At the DFT (r2SCAN) level, lithium rubidium sulfate in P2$_{1}$/c shows a quadrupole coupling size (Li) of 0.050 MHz, a highest NQR line (Li) of 0.026 MHz, a field gradient Vzz (S) of 0.22 ×10²¹ V/m², a field gradient's asymmetry (S) of 0.34, a quadrupole coupling size (S) of 0.363 MHz and a highest NQR line (S) of 0.185 MHz.

According to r2SCAN+rVV10, AuRbCsP in P2$_{1}$/m has a calculated least direct gap of 1.02 eV and a calculated band gap with spin-orbit coupling of 0.84 eV.

At the DFT (r2SCAN) level, Ca4AuGa in C2/c shows an interband ε2 (0.5 eV) of 55, an interband ε2 (0.75 eV) of 51, an interband ε2 (1 eV) of 34, an interband ε2 (1.25 eV) of 21, an interband ε2 (1.5 eV) of 14 and an interband ε2 (2 eV) of 7.8.

At the hybrid DFT (HSE06) level, TcNaCl$_{5}$ in C2/c shows a calculated least direct gap of 2.48 eV.

According to DFT (r2SCAN), IrRhNb$_{6}$ in Pm$\bar{3}$ has an interband ε2 (3 eV) of 20 and an interband ε2 (5 eV) of 14.

According to DFT (r2SCAN), Tl$_{3}$YP$_{2}$O$_{8}$ in P$\bar{3}$m1 has an electrons per atom (filled shells, Tl 6s) of 1.8, a band centre from the valence band top (filled shells, Tl 6s) of -2.59 eV, an electrons per atom (filled shells, Tl 6p) of 0.5, a band centre from the valence band top (filled shells, Tl 6p) of -3.03 eV, an electrons per atom (filled shells, Y 4d) of 1.2 and a band centre from the valence band top (filled shells, Y 4d) of -3.73 eV.

At the DFT (r2SCAN) level, InPt$_{6}$Rh$_{5}$ in Cmmm shows an electrons per atom (filled shells, In 5p) of 2.2 and a band centre from the Fermi level (filled shells, In 5p) of -4.47 eV.

According to DFT (r2SCAN), Zn$_{2}$Au$_{4}$AgSi in R$\bar{3}$m has a nearest neighbours (Au–Si) of 2.48 Å, a nearest neighbours (Au–Zn) of 2.57 Å and a nearest neighbours (Ag–Zn) of 2.78 Å.

According to r2SCAN+U, SrVP$_{2}$O$_{8}$ in C2/m has an electron density of states mass of 14 m_e, an effective density of conduction states at 300 K of 1.3e+21 per cm³, a distance to the next conduction band of its spin of 0.05 eV, a hole mass of 8.8 m_e, a hole density of states mass of 13 m_e and an effective density of valence states at 300 K of 1.1e+21 per cm³.

According to DFT (r2SCAN), V12PdSi3 in Pmmm has a hydrostatic bulk modulus of 197 GPa.

According to hybrid DFT (HSE06), HfThSr$_{2}$P$_{4}$ in P2/m has a calculated band gap of 0.2 eV.

At the r2SCAN+U+rVV10 level, Mn$_{2}$Fr$_{3}$Br$_{8}$ in R$\bar{3}$m shows a magnetic moment of 0.7 μB/atom.

According to r2SCAN+U, Mn$_{3}$CoLi$_{2}$O$_{8}$ in R$\bar{3}$m has a nearest neighbours (Mn–O) of 1.90 Å, a nearest neighbours (Li–O) of 1.91 Å and a nearest neighbours (Co–O) of 2.07 Å.

At the DFT (r2SCAN) level, BaZnC$_{2}$O$_{6}$ in R$\bar{3}$ shows a nearest neighbours (C–O) of 1.29 Å, a nearest neighbours (Zn–O) of 2.08 Å and a nearest neighbours (Ba–O) of 2.75 Å.

According to DFT (r2SCAN), Ru$_{5}$VY$_{2}$Si$_{2}$ in P4/mbm has a field gradient Vzz (Y) of 10.1 ×10²¹ V/m², a field gradient's asymmetry (Y) of 0.64, a field gradient Vzz (V) of -0.23 ×10²¹ V/m², a field gradient's asymmetry (V) of 0.00, a quadrupole coupling size (V) of 0.290 MHz and a highest NQR line (V) of 0.062 MHz.

According to DFT (r2SCAN), InPt$_{9}$Mg$_{2}$ in P4/mmm has a states at Fermi level with spin-orbit coupling of 0.86 per eV per atom.